With DD-RSH-CAM, as a correction to r2SCAN+rVV10, we obtain for B8 magnesium telluride(11-20) surface a DD-RSH-CAM ionization potential of 5.68 eV and an electron affinity (EA) from the DD-RSH-CAM hybrid functional of 4.00 eV. With r2SCAN+rVV10, we obtain for gallium oxide hydroxide(10-10) surface (space group P6_3mc, no. 186) (remark: the crystal distorts in a learned potential) an electron affinity at the semilocal level of 3.27 eV and a semilocal ionization energy of 7.49 eV. Calculations on hafnium zirconate (space group P2_1, no. 4) with DFT (r2SCAN) yield a K_0 of 196 GPa. Calculations on CsLiI2 (space group Cmc2_1, no. 36) with hybrid DFT (HSE06) yield a calculated E_g^dir of 4.78 eV and a calculated band gap in the presence of spin-orbit coupling of 4.55 eV. With DFT (r2SCAN), we obtain for AgAl9P4Se8 (space group C2, no. 5) a G of 29 GPa and a modulus of elasticity of 74 GPa. Calculations on Zr4Ru3Si (space group Im-3m, no. 229) with DFT (r2SCAN) yield a net magnetic moment μ of 0.00 μ_B/atom. Calculations on the (103) surface of TiTaMo (space group I4mm) with DFT (r2SCAN) yield a surface energy γ of 2.42 J m⁻². Calculations on AcCuTeSe (space group P2_1/c, no. 14) with r2SCAN+rVV10 yield a K_0 of 58 GPa. Calculations on CdIn32Sn8S31 (space group P1) with HSEsol yield an average volume per atom of 26.3 Å³/atom. With hybrid DFT (HSE06), we obtain for CsTbTeI2 (space group Pnma, no. 62) (remark: 4f levels left out) a calculated energy band gap of 2.76 eV. With HSE06+D3, we obtain for PbThO4 (space group P2_1/c, no. 14) (elements: metals) a lowest E_f (antisite pair) of 0.97 eV. With r2SCAN+rVV10, we obtain for hafnium diantimonide(110) surface (space group I4/mcm, no. 140) a surface energy γ of 1.26 J m⁻². With DFT (r2SCAN), we obtain for Ni5Zn4Ge2 (space group Immm, no. 71) a K_0 of 154 GPa. Calculations on Pt5Cu (space group Cmmm, no. 65) with DFT (r2SCAN) yield a net magnetic moment μ of 0.00 μ_B/atom. Calculations on AuSbTe (space group Pnma, no. 62) with a learned potential, on a structure that the potential relaxed and DFT didn't yield a mean atomic volume of the structure optimised with a machine-learned potential and not with DFT of 26.66 Å³/atom, a MLFF formation energy E_form of the MLFF-optimised structure without DFT re-optimisation of -0.036 eV atom⁻¹ and a MLIP energy above competing phases (MLIP-relaxed structure, no DFT relaxation) of 53 meV/atom. With r2SCAN+U+rVV10, we obtain for CdV2F12 (space group P2_1, no. 4) a mass density of 3.83 g/cm3 and an E_compound − E_competing phases of -16 meV/atom.